We ran r2SCAN+rVV10 on a-Ga14Si12S45Se29 (remark: a learned potential made the glass) and found that its density is 3.054 g/cm³, its Young's modulus is 16.5 GPa, its mean coordination is 2.63, its mean bond length is 2.255 Å and its formation energy is -0.386 eV/atom.

We ran r2SCAN+rVV10 on amorphous 73.1SiO2–12.6P2O5–7.2Na2O–7.2BaO (mol%) (remark: a learned potential made the glass) and found that its density is 2.572 g/cm³, its Young's modulus is 50.0 GPa, its mean coordination of the cations is 4.36, its mean bond length is 1.845 Å and its formation energy is -2.80 eV/atom.

We ran r2SCAN+rVV10 on amorphous Si80Mg20 oxynitride with 39% N (remark: a learned potential made the glass) and found that its density is 2.777 g/cm³, its Young's modulus is 140 GPa, its mean coordination of the cations is 4.15, its mean bond length is 1.773 Å and its formation energy is -2.16 eV/atom.

When amorphous 65SiO2–15.3Na2O–7.4La2O3–12.3CaO (mol%) is calculated with r2SCAN+rVV10 (remark: a learned potential made the glass), the density is 3.155 g/cm³, the Young's modulus is 64.4 GPa, the mean coordination of the cations is 4.99, the mean bond length is 2.094 Å and the formation energy is -3.02 eV/atom.

When amorphous 75TiO2-25TeO2 (mol%) is calculated with r2SCAN+rVV10 (remark: a learned potential made the glass), the density is 4.336 g/cm³, the Young's modulus is 81.9 GPa, the mean coordination of the cations is 5.14, the mean bond length is 1.933 Å and the formation energy is -2.74 eV/atom.

When a-As7S55Te38 is calculated with r2SCAN+rVV10 (remark: a learned potential made the glass), the density is 3.951 g/cm³, the Young's modulus is 15.0 GPa, the mean coordination is 2.15, the mean bond length is 2.420 Å and the formation energy is 0.108 eV/atom.

When amorphous 75.8HfO2–16.8Y2O3–7.5La2O3 (mol%) is calculated with r2SCAN+rVV10 (remark: a learned potential made the glass), the density is 7.798 g/cm³, the Young's modulus is 117 GPa, the mean coordination of the cations is 6.38, the mean bond length is 2.206 Å and the formation energy is -3.78 eV/atom.

When amorphous 94.2SiO2-5.8Al2O3 (mol%) is calculated with r2SCAN+rVV10 (remark: a learned potential made the glass), the density is 2.277 g/cm³, the Young's modulus is 71.2 GPa, the mean coordination of the cations is 4.00, the mean bond length is 1.634 Å and the formation energy is -2.98 eV/atom.